DFT results

GGA-PBEsol predicts that Ge3 La1 Pt1 (#107) has a density of states within about 0.2 eV of the Fermi energy of 0.264 states/eV per atom, a shear modulus (VRH average) of 42.05 GPa, a Hill Young's modulus EH of 111.6 GPa, a stiffness matrix element C11 of 158.9 GPa, a stiffness matrix element C12 of 87.34 GPa and a stiffness matrix element C13 of 79.39 GPa.